Calculated properties

* Cd2 Mg2 S1 Se5 Zn2 (No. 5): r²SCAN enthalpy of formation -1.03 eV/atom